Computed values

crystal	symmetry	case	method	remark	defect formation enthalpy ΔH<sub>f</sub> [eV]
YIn<sub>3</sub>Te<sub>4</sub>	R-3m	neutral In<sub>i</sub>, 32-atom cell, from the pure elements	HSE06	doubtful: it includes the strain energy of another functional's geometry	1.04
Pt4Cu3	R3	neutral Pt vacancy (site 1 of 2), 28-atom cell, Cu-rich	PET-OMat-S (machine-learned potential)	-	1.17
MgTiCu<sub>4</sub>	F-43m	neutral v<sub>Mg</sub>, 24-atom cell, from the pure elements	r2SCAN	-	1.95
BaIrRhO<sub>6</sub>	P312	neutral Rh<sub>i</sub>, 27-atom cell, from the pure elements	vdW-DF3-opt1	doubtful: it includes the strain energy of another functional's geometry	-0.67
AuInTe<sub>2</sub>	Pbcn	neutral v<sub>Te</sub>, 32-atom cell, from the pure elements	HSE06+D3(BJ)	doubtful: it includes the strain energy of another functional's geometry	2.17
In<sub>4</sub>Ga<sub>3</sub>PAs<sub>6</sub>	P1	neutral v<sub>Ga</sub> (site 3 of 3), 28-atom cell, from the pure elements	BLYP	doubtful: it includes the strain energy of another functional's geometry	2.53
Nb3Mo5CN7	Pm	neutral Mo vacancy (site 1 of 5), 32-atom cell, from the pure elements	PET-OMat-S (machine-learned potential)	-	2.70
Ba<sub>2</sub>ScTaO<sub>6</sub>	P4/mmm	neutral Sc<sub>Ta</sub>, 40-atom cell, from the pure elements	PBEsol	-	3.71